Calculated properties

When CuZr2N3 [P63/mcm] is calculated with DFT-r2SCAN, the formation enthalpy is -1.2 eV per atom.
When NiScRhO5 [Pbam] is calculated with r²SCAN+U, the net spin moment is 0.0 Bohr magnetons per atom.
When Ba6Ni3ScHfRuO18 [R3m] is calculated with r²SCAN+U, the K_0 is 140 GPa.
We ran PBEsol+DMFT at 600 K with a fixed double counting, paramagnetic on KTiTe2 [R-3m] (double counting: fixed, bands: pbesol, kelvin: 600) and found that its E_g (DMFT, paramagnetic) is 0.0 eV, its mass renormalisation factor within DMFT is 1.95, its electronic specific heat coefficient γ per formula unit from dynamical mean-field theory is 29.8 mJ/(mol K²), its maximum persistent local magnetic moment along one axis in the paramagnetic state (DMFT) is 0.81 μB and its max. local √⟨m_z²⟩ (DMFT) is 1.66 μB.
When ordered Cs2Te0.5S2.5 [P21/m] (start: HSE06) is calculated with GW (G₀W₀@HSE06), the theoretical band gap E_g is 3.7 eV.
We ran DFT-PBEsol on Sr3NiPd8 [R3m] and found that its shear elastic modulus is 39 GPa and its tensile modulus is 104 GPa.
When BeCN2 [Pca21] is calculated with DFT-r2SCAN, the atomic volume is 8 Å³/atom.
We ran r²SCAN+rVV10 on V3As2Se3 [P1] and found that its atomic volume is 20 Å³/atom.
When FeAgAl2 [P4/mmm] is calculated with DFT-r2SCAN, the formation enthalpy is -0.2 eV per atom.
We ran r²SCAN+rVV10 on SbSe2 [C2/m] and found that its atomic volume is 29 Å³/atom.
We ran DFT-r2SCAN on MnRuIrSi [F-43m] and found that its shear elastic modulus is 121 GPa and its tensile modulus is 315 GPa.
When MnSi2B2O8 [P-3] (transition: Néel) is calculated with HSE06 fit to orders, the Curie–Weiss temperature Θ_CW from a spin-model fit to HSE06 energies of magnetic orders is -3 K.